Simulation summary

[PBEsol] RbKTeBr4I2 (Cm): cell volume per atom = 36.8 A^3/atom
[HSE06] Sr2ZrSnO6 (0 1 0) (P2_1/c), 8.7 Å film: computed Eg^dir = 4.147 eV
[PBEsol] Ni15PdPt16 (I4/mmm): DOS within ~0.4 eV of EF = 1.507 states/eV per atom, spin polarisation of the electronic states near the Fermi level = -32.57 %, largest on-site spin moment = 0.738 μ_B
[HSE06] AgBS2 (R3c), antimony-for-sulfur substitution (4-fold site), 1 in 12 (remark: doubtful: it includes the strain energy of another functional's geometry): ΔE_sub = 2.68 eV
[r²SCAN] SnGe4Se3Te2 (Cm), neutral vacancy on the selenium sublattice (site 1 of 3), 30-atom cell, from the pure elements: formation energy = 2.42 eV
[r²SCAN] Ni2CuAl2 (11-20) (P3m1), 7.9 Å film: work function Φ = 4.67 eV
[rVV10] Li2UBr6 (P-31c), sheet, 1 layer (remark: not the ground state): total magnetic moment per atom = 0.22 μB per atom
[r²SCAN] Ti2Ni9Zn (P4/mmm), neutral Ti-on-Zn antisite, 48-atom cell (remark: doubtful): DOS within ~0.4 eV of EF = 0.581 states/eV per atom, M_tot per cell = 3.47 μ_B, largest on-site spin moment = 0.339 μ_B